Computed values

Task: estimate the r²SCAN + a Boltzmann size-effect model result for hexagonal PtPb ((101̄0)-oriented single crystal, current in the (101̄0) plane at 90° to [1̄21̄0], completely diffuse boundary scattering at the surfaces) (remark: not checked against measurements; its bulk resistivity comes from a calculation that missed its lab check).
Answer: line resistivity at 295 K (5 nm CD, aspect ratio 1) 76.2 μΩ·cm, line resistivity at 295 K (10 nm CD, aspect ratio 1) 51.1 μΩ·cm and line resistivity at 295 K (20 nm CD, aspect ratio 1) 38.4 μΩ·cm

Q: What does r²SCAN+SOC + a Boltzmann size-effect model give for YPd2Si2 (I4/mmm) (averaged over orientations, single crystal with fully diffuse surfaces) (remark: not checked against measurements; its bulk resistivity comes from a calculation that missed its lab check)?
A: The line resistivity at 295 K (5 nm CD, aspect ratio 1) is 42.6 μΩ·cm, the line resistivity at 295 K (10 nm CD, aspect ratio 1) is 29.6 μΩ·cm, the line resistivity at 295 K (20 nm CD, aspect ratio 1) is 23.1 μΩ·cm and the line resistivity at 295 K (50 nm CD, aspect ratio 1) is 19.2 μΩ·cm.

Task: estimate the r²SCAN + a Boltzmann size-effect model result for Al6Re (Cmcm) ((110) top surface, current along [1-10], single crystal with fully diffuse surfaces) (remark: not checked against measurements; its bulk resistivity comes from a calculation that missed its lab check).
Answer: line resistivity at 295 K (5 nm CD, aspect ratio 1) 158 μΩ·cm, line resistivity at 295 K (10 nm CD, aspect ratio 1) 110 μΩ·cm and line resistivity at 295 K (20 nm CD, aspect ratio 1) 86.4 μΩ·cm

Task: estimate the r²SCAN + a Boltzmann size-effect model result for RuSb (No. 62) ((100)-oriented single crystal, current in the (100) plane at 90° to [010], completely diffuse boundary scattering at the surfaces) (remark: not checked against measurements; its bulk resistivity comes from a calculation that missed its lab check).
Answer: line resistivity at 295 K (5 nm CD, aspect ratio 1) 102 μΩ·cm, line resistivity at 295 K (10 nm CD, aspect ratio 1) 85.9 μΩ·cm and line resistivity at 295 K (20 nm CD, aspect ratio 1) 78.5 μΩ·cm

Task: estimate the r²SCAN + a Boltzmann size-effect model result for indium (No. 139) ((100) single crystal, transport along [010], fully diffuse surface scattering (p = 0)) (remark: not checked against measurements).
Answer: line resistivity at 295 K (5 nm CD, aspect ratio 1) 25.5 μΩ·cm, line resistivity at 295 K (10 nm CD, aspect ratio 1) 17.3 μΩ·cm and line resistivity at 295 K (20 nm CD, aspect ratio 1) 13.4 μΩ·cm

Task: estimate the r²SCAN + a Boltzmann size-effect model result for Li₂PdGa (No. 216) ((111) single crystal, transport along [101̄], fully diffuse surface scattering (p = 0)) (remark: not checked against measurements; its bulk resistivity comes from a calculation that missed its lab check).
Answer: line resistivity at 295 K (5 nm CD, aspect ratio 1) 25.1 μΩ·cm, line resistivity at 295 K (10 nm CD, aspect ratio 1) 16.7 μΩ·cm and line resistivity at 295 K (20 nm CD, aspect ratio 1) 12.5 μΩ·cm

Q: What does r²SCAN + a Boltzmann size-effect model give for Li₅Ni₃N₃ (No. 189) ((101̄0)-oriented single crystal, current in the (101̄0) plane at 90° to [0001], completely diffuse boundary scattering at the surfaces) (remark: not checked against measurements; its bulk resistivity comes from a calculation that missed its lab check)?
A: The line resistivity at 295 K (5 nm CD, aspect ratio 1) is 844 μΩ·cm, the line resistivity at 295 K (10 nm CD, aspect ratio 1) is 439 μΩ·cm and the line resistivity at 295 K (20 nm CD, aspect ratio 1) is 237 μΩ·cm.

Task: estimate the r²SCAN + a Boltzmann size-effect model result for beta-zirconium monosilicide (No. 63) ((100)-oriented single crystal, current in the (100) plane at 90° to [001], completely diffuse boundary scattering at the surfaces) (remark: not checked against measurements; its bulk resistivity comes from a calculation that missed its lab check).
Answer: line resistivity at 295 K (5 nm CD, aspect ratio 1) 46.3 μΩ·cm, line resistivity at 295 K (10 nm CD, aspect ratio 1) 30.7 μΩ·cm and line resistivity at 295 K (20 nm CD, aspect ratio 1) 22.5 μΩ·cm

Task: estimate the r²SCAN + a Boltzmann size-effect model result for Ni5Al3 (Cmmm) ((110) top surface, current in that plane and perpendicular to [001], single crystal with fully diffuse surfaces, with the a axis shorter than b) (remark: not checked against measurements; its bulk resistivity comes from a calculation that missed its lab check).
Answer: line resistivity at 295 K (5 nm CD, aspect ratio 1) 44.3 μΩ·cm, line resistivity at 295 K (10 nm CD, aspect ratio 1) 29.6 μΩ·cm and line resistivity at 295 K (20 nm CD, aspect ratio 1) 22.2 μΩ·cm

Q: What does r²SCAN + a Boltzmann size-effect model give for B2 ScAg ((110)-oriented single crystal, current in the (110) plane at 90° to [001], completely diffuse boundary scattering at the surfaces) (remark: not checked against measurements; its bulk resistivity comes from a calculation that missed its lab check)?
A: The line resistivity at 295 K (5 nm CD, aspect ratio 1) is 40.0 μΩ·cm, the line resistivity at 295 K (10 nm CD, aspect ratio 1) is 28.9 μΩ·cm and the line resistivity at 295 K (20 nm CD, aspect ratio 1) is 23.7 μΩ·cm.

Q: What does r²SCAN + a Boltzmann size-effect model give for W2CoB2 (Immm) ((100) top surface, current along [010], single crystal with fully diffuse surfaces) (remark: not checked against measurements; its bulk resistivity comes from a calculation that missed its lab check)?
A: The line resistivity at 295 K (5 nm CD, aspect ratio 1) is 27.1 μΩ·cm, the line resistivity at 295 K (10 nm CD, aspect ratio 1) is 20.0 μΩ·cm and the line resistivity at 295 K (20 nm CD, aspect ratio 1) is 16.5 μΩ·cm.

Task: estimate the r²SCAN + a Boltzmann size-effect model result for AlB2-type tantalum diboride (No. 191) ((101̄1)-oriented single crystal, current in the (101̄1) plane at 90° to [1̄21̄0], completely diffuse boundary scattering at the surfaces) (remark: not checked against measurements; its bulk resistivity comes from a calculation that missed its lab check).
Answer: line resistivity at 295 K (5 nm CD, aspect ratio 1) 22.1 μΩ·cm, line resistivity at 295 K (10 nm CD, aspect ratio 1) 16.7 μΩ·cm and line resistivity at 295 K (20 nm CD, aspect ratio 1) 13.9 μΩ·cm

Q: What does r²SCAN + a Boltzmann size-effect model give for Ca₂MgPt₂ (No. 71) ((111) single crystal, transport along [11̄0], fully diffuse surface scattering (p = 0)) (remark: not checked against measurements; its bulk resistivity comes from a calculation that missed its lab check)?
A: The line resistivity at 295 K (5 nm CD, aspect ratio 1) is 32.9 μΩ·cm, the line resistivity at 295 K (10 nm CD, aspect ratio 1) is 20.8 μΩ·cm and the line resistivity at 295 K (20 nm CD, aspect ratio 1) is 14.5 μΩ·cm.

Q: What does RPBE + a Boltzmann size-effect model give for B19 MoRh (monocrystalline, zero surface specularity, mean over crystallographic orientations) (remark: not checked against measurements; its bulk resistivity comes from a calculation that missed its lab check; the lattice has imaginary phonons at 295 K in one or more functionals)?
A: The line resistivity at 295 K (5 nm CD, aspect ratio 1) is 27.3 μΩ·cm, the line resistivity at 295 K (10 nm CD, aspect ratio 1) is 20.1 μΩ·cm, the line resistivity at 295 K (20 nm CD, aspect ratio 1) is 16.6 μΩ·cm and the line resistivity at 295 K (50 nm CD, aspect ratio 1) is 14.5 μΩ·cm.

Q: What does r²SCAN+SOC + a Boltzmann size-effect model give for B33 ZrAl (monocrystalline, zero surface specularity, mean over crystallographic orientations) (remark: not checked against measurements; its bulk resistivity comes from a calculation that missed its lab check)?
A: The line resistivity at 295 K (5 nm CD, aspect ratio 1) is 72.4 μΩ·cm, the line resistivity at 295 K (10 nm CD, aspect ratio 1) is 53.8 μΩ·cm, the line resistivity at 295 K (20 nm CD, aspect ratio 1) is 44.7 μΩ·cm and the line resistivity at 295 K (50 nm CD, aspect ratio 1) is 39.6 μΩ·cm.

Q: What does r²SCAN + a Boltzmann size-effect model give for zirconium disilicide (No. 63) ((110) single crystal, transport along [001], fully diffuse surface scattering (p = 0)) (remark: not checked against measurements; its bulk resistivity comes from a calculation that missed its lab check)?
A: The line resistivity at 295 K (5 nm CD, aspect ratio 1) is 43.7 μΩ·cm, the line resistivity at 295 K (10 nm CD, aspect ratio 1) is 28.1 μΩ·cm and the line resistivity at 295 K (20 nm CD, aspect ratio 1) is 20.0 μΩ·cm.